rev-vdW-DF2 gives an ordered monolayer of the alcohol C10H5F17O (R-OH → RO* + ½ H2, R = 1H,1H,2H,2H-perfluorodecyl) on pristine (100) face of TiN (3.2 molecules per nm², 2 per cell) (remark: not checked against measurements) a reaction energy per molecule (from the uncoated surface and the gas, negative if favourable) of -1.93 eV, a reaction energy per area (from the uncoated surface and the gas, negative if favourable) of -6.2 eV/nm² and a work function of the uncoated surface of 3.18 eV. HSE06 on r²SCAN geometries gives an O atom (bonded to 2 In and 1 Zn; to 2 In and 2 Zn without the defect; 2.76 Å from the defect) at an O vacancy holding one H (charge -1; as H on metal; the missing O was bonded to 2 In and 1 Zn; nearest metals In at 1.7 Å, Zn at 1.8 Å, In at 2.6 Å, Zn at 2.8 Å and In at 3.0 Å) in amorphous In-Zn oxide (In:Zn = 1:5) (remark: such values missed their lab check; a learned potential made the glass; it may ionize in a larger cell; metals trap two of the electrons, and in HSE06 such forms are almost never as stable as charge +1; the sign means little, as η is near 1) a quadrupole coupling C_Q of ¹⁷O of -2.43 MHz.